crystal  space group  case  method  remark  result  experimental value
Eu$_3$Tl$_2$  C2/c  -  r2SCAN+rVV10  -  largest site-resolved magnetic moment 6.96 Bohr magnetons; J$_s$ 0.00 T; abs(P(E$_F$)) 0.00 %; energy gain of the FM state over the most stable alternative spin configuration -18 meV per magnetic atom  -
CsO$_8$Sn$_4$  I4/m  -  DFT-r2SCAN  -  weight fraction released as O$_2$ in the first step 1.4 %  -
Cs$_2$S$_4$Zn$_3$  Ibam  -  DFT-HSE06  -  calculated VBM–CBM gap 4.0 eV  -
HfN$_4$Zr$_2$  Cmcm  Cu at an interstitial site  DFT-r2SCAN  -  V(host + one Cu atom) − V(host) 7.7 Å3; Δμ$_{tot}$ of the cell upon incorporation of a single Cu atom 0.00 Bohr magnetons  -
AsSi$_3$Te$_6$  P2$_1$/m  -  r2SCAN+rVV10  -  volume 28 Å^3/atom  -
Ba2NbO(PO4)2F  P21  -  DFT-HSE06  -  calculated minimum direct band gap 4.83 eV; calculated E$_{gap}$ with SO coupling 4.82 eV  -
AlCu$_2$GaO$_4$  P$\bar{3}$m1  (10$\bar{1}$0) slab  DFT-r2SCAN  on (10−10), N next to Ga, H to O  dissociation barrier of adsorbed NH$_3$ (r2SCAN) 1.05 eV; r2SCAN transition-state energy for NH$_3$ dissociation -0.002 eV  -
Zr5Ga2C3  R-3m  interstitial Co  DFT-r2SCAN  -  Co–host binding energy for a single guest atom 0.02 eV; V(host + one Co atom) − V(host) 4.6 Å3; Δμ$_{tot}$ of the cell upon incorporation of a single Co atom 1.64 Bohr magnetons  -
Nb$_2$TaW$_2$  Cmcm  -  DFT-r2SCAN  -  bulk modulus K 230 GPa  -
In$_4$S$_3$  Pnnm  start: r²SCAN  G0W0@r2SCAN  -  lowest direct r2SCAN+G0W0 bandgap 1.24 eV; offset of the smallest direct gap above the band gap in G0W0 starting from r2SCAN 0.02 eV  -
AsSe$_4$Te  C2/m  (001) slab  r2SCAN+D4  -  surface energy γ 0.2 J/m^2  -
FeO$_{48}$Pb$_{16}$Zr$_{15}$  P1  -  DFT-r2SCAN  the magnetic order is undecided  largest site-resolved magnetic moment 3.05 Bohr magnetons; J$_s$ 0.04 T; energy gain of the FM state over the most stable alternative spin configuration 0.0 meV per magnetic atom  -
InNaO$_6$Si$_2$ clinopyroxene  -  -  DFT-r2SCAN  -  calculated VBM–CBM gap 4.5 eV  -
ruarsite (RuAsS)  P21/c  -  DFT-HSE06  -  calculated minimum direct band gap 1.96 eV; calculated E$_{gap}$ with SO coupling 1.54 eV  optical gap 1.2 eV (arsenopyrite type, 298 K, approximate, diffuse reflectance)
ZnBe2S3  Fdd2  -  DFT-HSE06  -  calculated VBM–CBM gap 4.1 eV  -
Lu6N5  C2/m  -  DFT-r2SCAN  -  formation energy -1.9 eV/atom  -
indium orthotantalate (InTaO$_4$)  C2/c  -  DFT-r2SCAN  -  ε$_s$ 26  -
AlCdInS$_4$  I$\bar{4}$  (100) slab  r2SCAN+rVV10  -  ionization potential (IP) 6.6 eV  -
BaMg$_7$O$_{12}$Zn$_4$  P3m1  -  r2SCANh  -  volume 10 Å^3/atom  -
AlGa$_3$N$_4$  Pm  Ca atom occupying an Al lattice site  r2SCAN, against HSE06's band edges  -  defect acceptor level above the valence band edge 0.90 eV; ionization energy of the deepest defect level, measured from the nearer band edge 0.90 eV  -
β-Ca2SiO4  P21/c  -  r2SCAN+U ΔSCF  -  Eu²⁺ Stokes shift 0.92 eV  -
GdSnSbO6  P312  -  DFT-HSE06  -  calculated minimum direct band gap 5.05 eV  -
CdCu$_2$SSe$_3$Si  Cm  (010) slab  DFT-r2SCAN  on (010), C next to Cd and Cu, H to Se  r²SCAN co-adsorption energy of adjacent CH$_4$ fragments 1.02 eV  -
tetragonal YC2  I4/mmm  -  DFT-r2SCAN  -  shear elastic modulus 47 GPa; modulus of elasticity in tension 125 GPa  -